DFT results

With PBEsol on HSE06 geometries, we obtain for an osmium-for-titanium substitution (Os_Ti) in rutile (TiO2) (charge +2, spin 1, about C2h symmetry, nucleus: Ti with 6 O at 1.92 to 2.01 Å, 3.6 Å from the atom with the most spin, mean of 2 alike) (remark: not checked against measurements) a quadrupole coupling eQVzz/h of ⁴⁷Ti of -17.4 MHz.
Calculations on a molybdenum-for-zirconium substitution (Mo_Zr) in m-ZrO2 (charge 0, spin 1, about C1 symmetry, nucleus: Mo with 7 O at 2.02 to 2.21 Å, part of the defect and with the most spin) with DFT-HSE06 (remark: not checked against measurements) yield a quadrupole coupling eQVzz/h of ⁹⁵Mo of -4.13 MHz and a field-gradient asymmetry η of 0.87.
Calculations on the reaction Rh(cod)(Cp)* + O* → Rh(cyclo[CCHCHCHCH])(cod)* + OH* on Rh(100) (cod: 1,5-cyclooctadiene) with harmonic transition-state theory on r²SCAN+rVV10//rev-vdW-DF2 (remark: the same calculation in rev-vdW-DF2 missed its lab check on barriers; an adsorbate's ring lies on the surface, and has nearly left its metal) yield a log10 of the backward rate constant in s⁻¹ (300 °C, per site at unit coverages) of -16.0.
Calculations on a C atom (in C6H18N3Ta; bonded to 3 H and N; one of 6 alike) of the adsorbed product of the step O-H* + O-Ta(NMe2)4* → (O)2Ta(NMe2)3* + HNMe2 (earlier: Ta(NMe2)5 binds at O-H and loses NMe2 as HNMe2) on amorphous InGaZnO4 with 6.9 OH groups/nm² (coverage = 0.86/nm2) with r²SCAN+rVV10 (remark: one small patch, and a learned potential made the glass; the surface is metastable, as it has a lower form; the product may have lower forms) yield a shortest bond length C-H of 1.09 Å, a longest bond length C-H of 1.10 Å, a bond length C-N of 1.46 Å and a height above the adsorbate-free surface's top heavy atom of 3.6 Å.
Calculations on atomic H adsorbed on Ru(0001) precovered with 3.1 Me-amd per nm² (1.59 nm² cell, Me-amd: N,N'-dimethylacetamidinate) with RPBE//rev-vdW-DF2 (remark: the same calculation in rev-vdW-DF2 missed its lab check on clean surfaces) yield a formation energy (against H2(g)) of -0.38 eV.
Calculations on wurtzite CdSe (P6₃mc) with an In-for-Cd substitution of 6.25%, 1.1×10²¹ per cm³ (periodic doping, neutral charge state, lattice vectors held at pristine r2SCAN+rVV10 values, SOC off) with TASK on r²SCAN geometries (remark: not checked against measurements) yield a calculated band gap of the undoped host of 2.083 eV.
With optB88-vdW//rev-vdW-DF2, we obtain for SiF3CH3(ads) → SiF2CH3(ads) + F(ads) on HfSi(210) (Si termination, b < c < a setting) (remark: the same calculation in rev-vdW-DF2 missed its lab check; DFT didn't follow the whole path) an activation barrier from the adsorbed reactant of 0.43 eV and an energy of the transition state relative to the gas-phase reactant of -0.23 eV.
With r²SCAN+rVV10, we obtain for the (10-10) face of wurtzite-phase ZnO, initially adsorbate-free, following hydrogen uptake of 11.9 atoms/nm² (1.34 nm² supercell) (remark: a rebuilt layer, which a real surface needn't reach) a highest occupied level of the slab's upper half (relative to vacuum) of -5.32 eV and a lowest unoccupied level of the slab's upper half (relative to vacuum) of -2.58 eV.